Simulation summary

[MACE-MPA-0 (machine-learned potential)] VZr2TiN4 [Cmmm]: average volume per atom = 10.9 A^3/atom